First-principles data

SrLaCuO4 (I4mm) was studied in r²SCAN, where its shear modulus G equals 79 GPa and its Young's modulus E equals 201 GPa.

Within r²SCAN, hexagonal InMo3O6 (indium molybdenum oxide) (P-62m) is found to have a shear modulus G of 21 GPa and a Young's modulus E of 57 GPa.

Ba2La2Bi3 (I213) was studied in r2SCAN+rVV10, where its shear modulus G equals 23 GPa and its Young's modulus E equals 58 GPa.

tetragonal Nd-Co-Al compound Nd2Co2Al (P4/mbm) was studied in r²SCAN, where its shear modulus G equals 25 GPa and its Young's modulus E equals 67 GPa.